Calculations on NiPtSi2 (Pmn2_1, No. 31) with r2SCAN yield a crystallographic density Dx of 9.472 g/cm^3, a mean NN distance of 2.347 angstrom, an a-axis length of 3.498 angstrom, a b lattice parameter of 5.360 angstrom, a unit cell dimension c of 5.796 angstrom and a mean Pt-site bond distance (CN = 10) of 2.589 angstrom.
With rVV10, we obtain for Hg3Sb2BrCl (P1) a crystallographic density Dx of 6.674 g/cm^3, a mean NN distance of 2.648 angstrom, an a-axis length of 4.679 angstrom, a b lattice parameter of 6.578 angstrom, a unit cell dimension c of 8.442 angstrom and a mean shortest distance from Br to any other atom of 2.632 angstrom.
Calculations on Ta2Nb (Fd-3m, No. 227) with r2SCAN yield a crystallographic density Dx of 13.38 g/cm^3, a mean NN distance of 2.868 angstrom, an a-axis length of 7.671 angstrom and a Ta–neighbour distance averaged over the 6 closest atoms of 2.712 angstrom.
With r2SCAN, we obtain for Cd2Hg2SeTe3 (R3m) a crystallographic density Dx of 6.695 g/cm^3, a mean NN distance of 2.772 angstrom, an a-axis length of 4.574 angstrom, a unit cell dimension c of 44.67 angstrom and a mean Hg-site bond distance (CN = 4) of 2.828 angstrom.
With r2SCAN, we obtain for NbCa3N3 (Cmcm, No. 63) a crystallographic density Dx of 3.547 g/cm^3, a mean NN distance of 2.162 angstrom, an a-axis length of 8.763 angstrom, a b lattice parameter of 10.64 angstrom, a unit cell dimension c of 5.127 angstrom and a mean Nb-site bond distance (CN = 3) of 1.944 angstrom.
With r2SCAN, we obtain for Al2Ga2InP5 (Cm, No. 8) a crystallographic density Dx of 3.598 g/cm^3, a mean NN distance of 2.380 angstrom, an a-axis length of 20.41 angstrom, a b lattice parameter of 3.922 angstrom, a unit cell dimension c of 5.550 angstrom and a cell angle beta (conventional cell) of 105.8 deg.
With r2SCAN, we obtain for AlGa4As2P3 (Imm2, No. 44) a crystallographic density Dx of 4.287 g/cm^3, a mean NN distance of 2.380 angstrom, an a-axis length of 3.918 angstrom, a b lattice parameter of 19.59 angstrom, a unit cell dimension c of 5.538 angstrom and a mean P-site bond distance (CN = 4) of 2.372 angstrom.
With r2SCAN, we obtain for YKO2 (P6_3/mmc, No. 194) a crystallographic density Dx of 4.141 g/cm^3, a mean NN distance of 2.425 angstrom, an a-axis length of 3.452 angstrom, a unit cell dimension c of 12.43 angstrom and a mean K-site bond distance (CN = 6) of 2.790 angstrom.
Calculations on MoNi5 (Cmmm) with r2SCAN yield a crystallographic density Dx of 9.621 g/cm^3, a mean NN distance of 2.483 angstrom, an a-axis length of 3.566 angstrom, a b lattice parameter of 10.54 angstrom, a unit cell dimension c of 3.577 angstrom and a mean Mo-site bond distance (CN = 12) of 2.509 angstrom.
Calculations on Hg2MgSe2Te (Imm2, No. 44) with r2SCAN yield a crystallographic density Dx of 6.442 g/cm^3, a mean NN distance of 2.644 angstrom, an a-axis length of 4.446 angstrom, a b lattice parameter of 13.23 angstrom, a unit cell dimension c of 6.234 angstrom and a mean Hg-site bond distance (CN = 4) of 2.726 angstrom.
With r2SCAN, we obtain for mercury monoxide (P6_3mc, No. 186) a crystallographic density Dx of 10.32 g/cm^3, a mean NN distance of 2.220 angstrom, an a-axis length of 3.772 angstrom and a mean Hg-site bond distance (CN = 4) of 2.264 angstrom. Experimentally, HgO (Pnma) has a density of 11.29 g/cm³ (specific gravity).
Calculations on Pb3CdS3Se (R3m, No. 160) with r2SCAN yield a crystallographic density Dx of 5.727 g/cm^3, a mean NN distance of 2.716 angstrom, an a-axis length of 4.182 angstrom, a unit cell dimension c of 52.21 angstrom and a mean Pb-site bond distance (CN = 4) of 2.913 angstrom.
Calculations on Ge2Se3 (R-3, No. 148) with r2SCAN+rVV10 yield a crystallographic density Dx of 5.506 g/cm^3, a mean NN distance of 2.551 angstrom, an a-axis length of 6.482 angstrom and a mean Se-site bond distance (CN = 3) of 2.583 angstrom.
Calculations on AlAu2Hf (Fm-3m, No. 225) with r2SCAN yield a crystallographic density Dx of 14.02 g/cm^3, a mean NN distance of 2.846 angstrom, an a-axis length of 6.573 angstrom and a mean Hf-site bond distance (CN = 8) of 2.846 angstrom. Measurements on it find a = 6.55 Å (Cu2AlMn type, from two-phase alloy of this nominal composition, X-ray powder diffraction).
With r2SCAN, we obtain for Al3CuLa2CaGe2 (Amm2, No. 38) a crystallographic density Dx of 5.105 g/cm^3, a mean NN distance of 2.825 angstrom, an a-axis length of 4.368 angstrom, a b lattice parameter of 12.43 angstrom, a unit cell dimension c of 7.280 angstrom and a mean Cu-site bond distance (CN = 9) of 2.795 angstrom.
With r2SCAN+rVV10, we obtain for PtWS3Se (P3m1, No. 156) a crystallographic density Dx of 7.900 g/cm^3, a mean NN distance of 2.422 angstrom, an a-axis length of 3.435 angstrom, a unit cell dimension c of 11.40 angstrom and a mean W-site bond distance (CN = 6) of 2.499 angstrom.
With r2SCAN, we obtain for Pt5Fe (Cmmm, No. 65) a crystallographic density Dx of 19.16 g/cm^3, a mean NN distance of 2.710 angstrom, an a-axis length of 3.888 angstrom, a b lattice parameter of 11.69 angstrom, a unit cell dimension c of 3.933 angstrom and a mean Fe-site bond distance (CN = 12) of 2.737 angstrom.
With r2SCAN+D3(BJ), we obtain for HfZrPtS6 (P3m1) a crystallographic density Dx of 5.723 g/cm^3, a mean NN distance of 2.495 angstrom, an a-axis length of 3.608 angstrom, a unit cell dimension c of 16.91 angstrom and a mean S-site bond distance (CN = 3) of 2.496 angstrom.
Calculations on ZnSrAsI (R-3m, No. 166) with HSE06+D3 yield a crystallographic density Dx of 4.900 g/cm^3, a mean NN distance of 2.876 angstrom, an a-axis length of 4.326 angstrom, a unit cell dimension c of 44.53 angstrom and a mean Sr-site bond distance (CN = 6) of 3.182 angstrom.
With PBEsol, we obtain for Ru3ZrSi2 (P6/mmm, No. 191) a crystallographic density Dx of 8.287 g/cm^3, a mean NN distance of 2.502 angstrom, an a-axis length of 5.368 angstrom, a unit cell dimension c of 3.619 angstrom and a mean Ru-site bond distance (CN = 8) of 2.533 angstrom.
With r2SCAN, we obtain for Zn2Sb2O7 (C2/c, No. 15) a crystallographic density Dx of 5.178 g/cm^3, a mean NN distance of 1.922 angstrom, an a-axis length of 6.229 angstrom, a b lattice parameter of 9.512 angstrom, a unit cell dimension c of 10.55 angstrom and a cell angle beta (conventional cell) of 94.12 deg.
Calculations on Zn2SnMgO4 (Pmm2, No. 25) with r2SCAN yield a crystallographic density Dx of 5.261 g/cm^3, a mean NN distance of 2.016 angstrom, an a-axis length of 3.286 angstrom, a b lattice parameter of 6.923 angstrom, a unit cell dimension c of 4.686 angstrom and a mean Sn-site bond distance (CN = 4) of 2.291 angstrom.
With r2SCAN, we obtain for PdBr4 (I4_1md, No. 109) a crystallographic density Dx of 5.200 g/cm^3, a mean NN distance of 2.483 angstrom, an a-axis length of 8.330 angstrom, a unit cell dimension c of 7.843 angstrom and an average distance from the Br site to its first coordination shell of 2.527 angstrom.
Calculations on InGa3N4 (R3m) with r2SCAN yield a crystallographic density Dx of 6.367 g/cm^3, a mean NN distance of 1.960 angstrom, an a-axis length of 3.263 angstrom, a unit cell dimension c of 32.24 angstrom and a mean N-site bond distance (CN = 4) of 2.006 angstrom.
With r2SCAN, we obtain for Nb2VWAl2 (C2/m) a crystallographic density Dx of 8.195 g/cm^3, a mean NN distance of 2.683 angstrom, a V–neighbour distance averaged over the 6 closest atoms of 2.549 angstrom and a W–neighbour distance averaged over the 6 closest atoms of 2.572 angstrom.
With r2SCAN+D3(BJ), we obtain for magnesium dibromide (R-3m, No. 166) a crystallographic density Dx of 3.858 g/cm^3, a mean NN distance of 2.664 angstrom, an a-axis length of 3.819 angstrom, a unit cell dimension c of 18.82 angstrom and a mean Br-site bond distance (CN = 3) of 2.664 angstrom. In experiments on MgBr2 (trigonal, P-3m1), the density is 3.72 g/cm³.
Calculations on NiCoW2 (Pmm2, No. 25) with r2SCAN yield a crystallographic density Dx of 15.60 g/cm^3, a mean NN distance of 2.582 angstrom, an a-axis length of 2.648 angstrom, a b lattice parameter of 4.253 angstrom, a unit cell dimension c of 4.586 angstrom and a mean Co-site bond distance (CN = 12) of 2.627 angstrom.
With PBEsol, we obtain for Ga2AlLi3O6 (P-31m, No. 162) a crystallographic density Dx of 4.458 g/cm^3, a mean NN distance of 2.001 angstrom, an a-axis length of 4.938 angstrom, a unit cell dimension c of 4.995 angstrom and a mean Li-site bond distance (CN = 2) of 2.167 angstrom.
Calculations on AuBa2N (R3m, No. 160) with HSE06 (remark: doubtful: two programs disagree under PBEsol) yield a crystallographic density Dx of 7.091 g/cm^3.
Calculations on Mg2KRbAs2 (P4mm, No. 99) with r2SCAN yield a crystallographic density Dx of 3.216 g/cm^3, a mean NN distance of 2.980 angstrom, an a-axis length of 4.573 angstrom, a unit cell dimension c of 7.974 angstrom and a mean As-site bond distance (CN = 4) of 2.715 angstrom.
With r2SCAN, we obtain for Na3TaSe4 (I-42m) a crystallographic density Dx of 3.660 g/cm^3, a mean NN distance of 2.584 angstrom, an a-axis length of 6.458 angstrom, a unit cell dimension c of 12.31 angstrom and a mean shortest distance from Se to any other atom of 2.399 angstrom.
Calculations on ScYTa2O8 (P2) with r2SCAN yield a crystallographic density Dx of 7.094 g/cm^3, a mean NN distance of 1.963 angstrom, an a-axis length of 4.968 angstrom, a b lattice parameter of 5.672 angstrom, a unit cell dimension c of 5.190 angstrom and a cell angle beta (conventional cell) of 93.30 deg.